First-principles data

formula	method	Hf-N bond length in the transition state (breaking bond) [Å]	magnitude of the TS imaginary frequency with the slab atoms held fixed [1/cm]	net Bader charge of the adsorbate at the transition state [e]	zero-point energy contribution to the forward activation barrier [eV]
reaction Hf(HN(CH3)2)(N(CH3)2)N* → Hf(N(CH3)2)N* + HN(CH3)2* on Hf/N-terminated HfN(100)	rev-vdW-DF2	2.61	126	-0.65	-0.01